Computed values

Q: What does r²SCAN+rVV10 with HSE06 band edges give for YAlO₃(100) (orthorhombic perovskite type) covered by Ni(111)?
A: The Ec − EF at the interface is 3.34 eV.

Q: What does r²SCAN+rVV10 give for TiN(001) on Ta2O5(100) (B-type pentoxide structure) (remark: this method failed a lab check: a work of adhesion's change between two substrates)?
A: The ideal work of separation (W_sep) is 1.04 J/m2, the Wad (capped at 2γ_metal) is 1.04 J/m2 and the contact angle is 115 deg.